Formula; Space group; Functional; Volume [Å³/atom]
rhombohedral ordered LuTe0.5S0.5; R-3m, No. 166; optB88-vdW; 23.3